r2SCAN+rVV10 run on R-3 CaSnO3(01-12) on I-42d ZnGeAs2(101) finished: work of separation per unit area = 0.731 J/m^2, smallest cross-interface atomic separation = 1.97 Å, interface dipole Δ = -0.999 eV
r2SCAN+rVV10 run on Fm-3m RbF(100) on Pnma Sb2Se3(100), fit 2 finished: work of separation per unit area = 0.159 J/m^2, smallest cross-interface atomic separation = 3.10 Å, interface dipole Δ = -0.283 eV
r2SCAN+rVV10 run on I4/mmm SnF4(001) on Pnma CaSnO3(010) finished: work of separation per unit area = 0.539 J/m^2, smallest cross-interface atomic separation = 2.36 Å, interface dipole Δ = 2.08 eV
r2SCAN+rVV10 run on Ag(001)/Mo2C(111) (ζ-Fe2N structure) finished: interface separation energy = 2.48 J/m^2, W_ad (capped at 2γ_metal) = 2.48 J/m^2, Young–Dupré contact angle = 23.4 deg, equilibrium interfacial distance d_0 = 1.36 Å
r2SCAN+rVV10 run on trigonal La2O3(0001)/La2Si2O7(001) stack finished: work of separation per unit area = 1.38 J/m^2, smallest cross-interface atomic separation = 2.17 Å, interface dipole Δ = -1.12 eV
r2SCAN+rVV10 run on BaNiF6(11-20)/SrSiO3(10-1) stack finished: work of separation per unit area = 0.622 J/m^2, smallest cross-interface atomic separation = 2.49 Å, interface dipole Δ = 0.260 eV
r2SCAN+rVV10 run on TeO3(11-20)/Te(10-10) stack finished: work of separation per unit area = 1.23 J/m^2, smallest cross-interface atomic separation = 1.92 Å, interface dipole Δ = 1.39 eV
r2SCAN+rVV10 run on ZnO(10-10)/tetragonal ZrO2(001) stack finished: work of separation per unit area = 1.34 J/m^2, smallest cross-interface atomic separation = 1.95 Å, interface dipole Δ = -0.664 eV
r2SCAN+rVV10 run on Mo3B2(201)/cubic CuI(110) stack (remark: this method failed a lab check: work of separation) finished: work of separation per unit area = 1.34 J/m^2
r2SCAN+rVV10 run on TaC(100)/bcc W(100) stack, lattice match 3 finished: work of separation per unit area = 3.96 J/m^2, smallest cross-interface atomic separation = 2.20 Å, work function of the film minus that of the substrate = -0.746 eV
r2SCAN+rVV10 run on RuO2(110)/MgPdF6(21-3-2) stack (remark: this method failed a lab check: work of separation) finished: work of separation per unit area = 1.11 J/m^2
r2SCAN+rVV10 run on Fm-3m KCl(100) on F-43m CdTe(110) finished: work of separation per unit area = 0.204 J/m^2, smallest cross-interface atomic separation = 2.80 Å, interface dipole Δ = -1.12 eV